Computed values

compound; space group; case; method; remark; formation energy [eV/atom]; experiment
LiNaS₄Ti₂; P2₁/m, no. 11; 2/2 SL; HSE06; -; -1.51; -
CaNa₂Sb₂Sr; P-4m2, no. 115; 2/2 SL; HSE06; -; -0.88; -
Ba₂HgSn; P4/mmm, no. 123; -; MS-PBEl; doubtful: it includes the strain energy of another functional's geometry; -0.63; -
AsNi₂Se₂; -; freestanding sheet; rev-vdW-DF2; -; -0.23; -
AuCdTi₂; P4mm, no. 99; 1/1 SL; rMS-RPBEl; doubtful: it includes the strain energy of another functional's geometry; -0.29; -
S₂SnZn; -; freestanding sheet; HSE06; doubtful: it includes the strain energy of another functional's geometry; -0.51; -
Al₂CLu₆O; P4/mmm, no. 123; 1/1 SL; vdW-DF-C09; doubtful: it includes the strain energy of another functional's geometry; -0.99; -
A15 Mo3Ge; Pm-3n; -; r2SCAN; -; -0.16; formation enthalpy = -0.0544 eV/atom
MoTaO4; P2/m; -; LDA; doubtful: it includes the strain energy of another functional's geometry; -2.32; -
CuAl2-type AgIn₂; -; -; AM05; -; -0.03; -
Fe4Ti2SiGe; P4/mmm; 1 + 1 superlattice; PET-OMat-S+D3(BJ) (machine-learned potential); -; -0.69; -
GdIr₂Ti₂; I4/mmm, no. 139; -; HSE06; doubtful: it includes the strain energy of another functional's geometry; -0.91; -
AgAu₈CuIn₂; Pmmm, no. 47; 1/1 SL; r2SCAN+SOC; doubtful: it includes the strain energy of another functional's geometry; -0.08; -
Al₂Co₂Pt₂TaTi; P2/m, no. 10; 2/2 SL; PBEsol; -; -0.56; -
Fe₂PdPtSi₂; P4mm, no. 99; -; PBEsol; -; -0.52; -
BaSrCuO3; Pmmm; 1 + 1 superlattice; r2SCAN+rVV10; doubtful: it includes the strain energy of another functional's geometry; -2.27; -
InNb₄Pd; Cmmm, no. 65; -; PET-OMAD-S (machine-learned potential); -; -0.17; -
Sc6In2CN; P4/mmm; 2 + 2 superlattice; mBEEF; doubtful: it includes the strain energy of another functional's geometry; -1.01; -
LiNaNbSe₆Ta; Cm, no. 8; 1/1 SL; PBEsol; -; -0.61; -
B₂GePTi₄; P-6m2, no. 187; -; r2SCAN; -; -0.75; -
LuMn₂Ru₂ScSi₄; C222, no. 21; -; r2SCAN; -; -0.79; -
Co3Ni; P4/mmm; -; RPA@PBEsol; doubtful: it includes the strain energy of another functional's geometry; -0.01; -
As₂LaTe₂Y; Pmc2₁, no. 26; 1/1 SL; r2SCAN; -; -1.40; -
Al₃CuPt₂Rh₂; Pmmm, no. 47; 1/1 SL; MACE-MPA-0 (machine-learned potential); -; -0.87; -
Al₂GaHfTiW; P2/m, no. 10; 2/2 SL; r2SCAN; -; -0.35; -
La2Y2GePTe2; Cmmm; 3 + 3 superlattice; HSE06; -; -1.52; -
Au₂Ta₅V; P-4m2, no. 115; -; PBEsol; -; -0.06; -
AuNi₂; P-3m1, no. 164; -; RPA@PBEsol; doubtful: it includes the strain energy of another functional's geometry; 0.16; -
CaNb₂O₆Sr; P4/mmm, no. 123; 2/2 SL; MACE-MPA-0 (machine-learned potential); -; -2.86; -
CrCu₆Hf; P4/mmm, no. 123; 1/1 SL; LDA; doubtful: it includes the strain energy of another functional's geometry; 0.24; -
Cd2In2BiSbSe2; Pm; 1 + 1 superlattice; PBEsol; -; -0.24; -
Ba₂CaIn₂Sb₄; C2/m, no. 12; -; rMS-RPBEl; doubtful: it includes the strain energy of another functional's geometry; -0.74; -